DFT results

We ran GGA-PBEsol on monoclinic SnIn2I4 (C2/m) and found that its maximum distance from I to its first-shell neighbors is 3.656 Å. We ran r²SCAN+rVV10 on monoclinic MoOBr2I2 (C2/m) ((001) biaxial strain, ε = +1.5%) and found that its maximum distance from I to its first-shell neighbors is 2.710 Å and its relative change in the (001) interplanar spacing is -0.625 %. When triclinic Si3GeTe4I4 (P1) ((010) biaxial strain, ε = -1.5%) is calculated with r²SCAN+D3(BJ), the maximum distance from I to its first-shell neighbors is 2.526 Å and the relative change in the (010) interplanar spacing is 0.569 %. We ran rVV10 on monoclinic I (P2/c) ((001) biaxial strain, ε = +1%) and found that its maximum distance from I to its first-shell neighbors is 3.004 Å and its relative change in the (001) interplanar spacing is -1.228 %.